Computed values

CaF2-type NiSi2, (111) face, 15.6-Å-thick slab by GGA-PBEsol -> work function 4.62 eV; vs experimental value: NiSi2 (Fm-3m): work function = 5.03 eV
CsRbZn2Br6 (P-6m2) by GGA-PBE -> energy of mixing from CsZnBr3 and RbZnBr3 in the P63/mmc structure 1.040 meV/atom
alpha-N4Si3, O_{N} (site 3 of 4), 1 of 16 replaced by GGA-PBE -> substitution energy 0.80 eV
CLi2O3 (C2/m, #12) by GGA-PBEsol (remark: doubtful) -> hole mass (harmonic mean over directions) 2.925 m_e
MgN2Sn (P-6m2, #187) by PET-OMAD-S (machine-learned potential) -> volume 13.0 Å³/atom
AuCsO (Cmcm, #63), (100) face, 5.8-Å-thick slab by GGA-PBEsol -> surface energy 0.20 J/m2
AgAlCoPt (F-43m, #216) by r²SCAN (remark: doubtful) -> density of states within about 0.2 eV of the Fermi level 0.434 states/eV per atom, largest spin moment on one atom 1.743 μB
Ag10PS8Sb (Cm, #8) by HSE06+D3(BJ)-ATM -> calculated band gap 1.68 eV
ordered AlAs0.5Sb0.5 (R3m, #160), (11-20) face, 6.3-Å-thick slab by GGA-PBE -> mean distance to the nearest neighbour 2.525 Å, distance between the film's outermost nuclei 4.943 Å, shortest distance between two atoms 2.451 Å
Ge2LaTi (Cmcm, #63) by SevenNet-l3i5 (machine-learned potential) -> lowest optical phonon at the zone centre (negative if imaginary) 42.99 cm⁻¹
CaZn2P2 (P-3m1), neutral H interstitial, 30-atom cell by GGA-PBEsol (remark: doubtful) -> net spin moment of the cell 0.250 μB, largest spin moment on one atom 0.021 μB
In3P2Sb (Imm2, #44), (010) face, 12.9-Å-thick slab by GGA-PBEsol -> electron affinity 4.14 eV